| Compound | Symmetry | Method | Result |
|---|---|---|---|
| Cr3NiN | P21/m | r2SCAN | enthalpy of formation -0.19 eV atom⁻¹ |
| CsSrTiF6 | Imma | r2SCAN+U | NV (300 K) 1.3e+21 per cm³; splitting between the top valence band and the next same-spin band 0.00 eV |
| SrMg5P4 | P-3m1 | r2SCAN + spin-orbit coupling | magnitude of the valence-band spin splitting 0.00 meV; k-linear spin-splitting coefficient of the valence band 0.00 eV Å; magnitude of the conduction-band spin splitting 0.00 meV; conduction-band spin-splitting coefficient α 0.00 eV Å |
| PbCd2Ni6Te3O18 | P63/m | r2SCAN+U | Ni 3d PDOS per atom integrated over occupied states 8.2; centroid of the occupied Ni 3d PDOS (E_VBM = 0) -2.51 eV; Te 5s PDOS per atom integrated over occupied states 0.7; centroid of the occupied Te 5s PDOS (E_VBM = 0) -9.91 eV; Te 5p PDOS per atom integrated over occupied states 1.3; centroid of the occupied Te 5p PDOS (E_VBM = 0) -5.68 eV |
| Ca2Cu15Al2 | R-3m | r2SCAN | Cu 3d PDOS per atom integrated over occupied states 9.8; occupied Cu 3d band center relative to the Fermi level -3.13 eV; Al 3p PDOS per atom integrated over occupied states 2.7; occupied Al 3p band center relative to the Fermi level -3.93 eV |
| La2Nb3O8S2 | Pnnm | r2SCAN | enthalpy of formation -3.00 eV atom⁻¹ |
| CaCr2F12 | P-1 | r2SCAN+U+rVV10 | average Bader volume per Ca atom 11.9 Å³; average Bader volume per Cr atom 5.8 Å³; average Bader volume per F atom 14.3 Å³ |
| Fe3AlGe | R-3m | r2SCAN | Fe–Ge nearest-neighbor distance 2.47 Å; Fe–Al nearest-neighbor distance 2.52 Å |